DFT results

2H-molybdenum disulfide (P6<sub>3</sub>/mmc), Re–vacancy defect pair (Re<sub>Mo</sub>–v<sub>S</sub>), 2H stacking, cell parameters taken from experiment, defect charge +1 / r²SCAN (remark: such values missed their lab check, which had only other elements) / initial-state S 2p ΔBE referenced to the defect-free host (1 atom, distance to defect center 2.5 Å, algebraic minimum over 2 nonequivalent sites at that distance) 0.59 eV / initial-state ΔE<sub>B</sub>(S 2p) w.r.t. perfect crystal (avg. of 2 atoms at r = 2.5 Å from defect center, higher-valued of 2 site types at this r) 0.65 eV / Mo 3d binding-energy shift from the defect-free crystal in the initial-state approximation (average of 2 atoms 2.5 Å from the defect center) 0.51 eV / initial-state S 2p core-level binding energy shift relative to the pristine crystal, averaged over 2 atoms at 3.3 Å from the defect center (lower value of 2 inequivalent site types at that distance) 0.41 eV / initial-state ΔE<sub>B</sub>(S 2p) w.r.t. perfect crystal (avg. of 2 atoms at r = 3.3 Å from defect center, higher-valued of 2 site types at this r) 0.71 eV / Mo 3d binding-energy shift from the defect-free crystal in the initial-state approximation (average of 2 atoms 3.4 Å from the defect center) 0.48 eV